Computed values

| compound | case | method | remark | formation energy relative to 0.625 perovskite SrTiO3 + 0.375 perovskite SrSnO3 [meV per formula unit] |
|---|---|---|---|---|
| Sn-substituted perovskite SrTiO3 (3 Sn on Ti sites per 8 formula units) | one quasi-random realization, no residual stress | r²SCAN+rVV10 | not checked against measurements | 32.3 |